Calculated properties

compound & space group & functional & result \\
\hline
Li$_7$PaO$_6$ & R3 & r2SCAN+rVV10 & formation energy -2.51 eV/atom \\
Cs$_2$AcBr$_5$ & Cmcm & DFT (PBE) & density 4.09 g/cm³; energy above competing phases 16 meV/atom; cohesive energy 3.48 eV/atom \\